Simulation summary

When acetone adsorbed on amorphous HfO2 with 6.7 OH/nm² (1.19 nm² supercell, gas pressure 10 Pa) is calculated with transition-state theory on r2SCAN+rVV10 (remark: not checked against measurements; one patch of a glass that a learned potential made), the lg θeq for molecular adsorption at 250 °C, with no reactions considered is -3.5.